Formula; Space group; System; Functional; Electron work function [eV]; expt.
Li2CuAl4Si2; I4/mmm; (001) surface; r2SCAN; 3.3; -
Al1 W3; Pm-3n; (100) surface; r2SCAN; 4.5; -
Heusler Ru2TiAl; -; (110) surface; r2SCAN; 4.6; -
Al3 V1 Zr2; R-3m; (02-21) surface; r2SCAN; 3.7; -
NiPd2Te2; P21/m; (001) surface, no spin; r2SCAN; 4.6; -
B2 Fe2 Si1; Cmmm; (041) surface; r2SCAN; 4.7; -
Mn1 Pd2; Pnma; (012) surface; r2SCAN; 4.4; -
L12 Pt3Ge; Pm-3m; (110) surface; r2SCAN; 4.8; -
B1 Ir1 Mn1; Cmcm; (111) surface; r2SCAN; 4.9; -
Au1 Hg1 Mn1; P4/nmm; (111) surface; r2SCAN; 4.3; -
N2 Sc1 Ti1; P63/mmc; (10-12) surface; r2SCAN; 4.0; -
Ca3Ir2; R-3; (10-10) surface; r2SCAN; 3.0; -
Ti2 V1 W1; Fm-3m; (110) surface; r2SCAN+rVV10; 4.4; -
KSc4S6; P2/m; (001) surface; r2SCAN; 1.2; -
Mo2Au2CO2; P-3m1; (0001) surface; r2SCAN; 7.4; -
Al1 Co4 Fe2 Pt9; P4/mmm; (114) surface; r2SCAN; 5.1; -
Ge6 Pt1 Sc2; Cmmm; (131) surface; r2SCAN; 4.3; -
C1 La3 Sb1; Pnma; (011) surface; r2SCAN; 2.1; -
Au6 Nb5 Pd4; P42/n; (110) surface; r2SCAN; 4.5; -
Hf; P6/mmm; (11-22) surface; r2SCAN; 3.8; Hf (P63/mmc): work function 3.9 eV (commercially pure, 0.2-3% Zr)
epsilon1-Cu3Ge; Pmmn; (001) surface; r2SCAN; 4.6; Cu3Ge (ε1, orthorhombic, Pmmn): work function 4.47 eV (film, epitaxial on c-plane sapphire, average, calibrated against HOPG, KPFM)
Ni2 Ru1 Ta1; Cmcm; (010) surface; r2SCAN; 5.0; -
Hf1 N2 Tm1; I41/amd; (001) surface; r2SCAN; 1.7; -
Nb2 Ni9 Ta1; I4/mmm; (112) surface, no spin; r2SCAN; 4.3; -
Ca7 Ge6 La4; C2/m; (100) surface; r2SCAN; 2.4; -
Ga1 Rh2 Zn1; Fm-3m; (331) surface; r2SCAN; 4.6; -
Au2 Ba2 Ge1; Cmcm; (010) surface; r2SCAN; 1.8; -
Ag6 Al2 Co1; I4/mmm; (001) surface; r2SCAN; 4.1; -
γ-Cu5Zn8; -; (110) surface; r2SCAN; 4.7; -
Ge6 Pt11; P-4m2; (116) surface; PBEsol; 5.0; -
Co2SnAs; P21/c; (10-1) surface; r2SCAN+rVV10; 4.7; -
C2 Nb1 Zr1; I41/amd; (001) surface; r2SCAN; 3.5; -